[PBE+D3(BJ)] HfZrSe2Te2 [C2/m], sheet, 1 layer: energy of cleavage = 0.46 J/m²